rhombohedral GaFe3O6 (space group R3) / r2SCAN+rVV10 (remark: doubtful: it includes the strain energy of another functional's geometry) / energy of mixing from Fe2O3 and Ga2O3 in the R-3c structure -76.81 meV/atom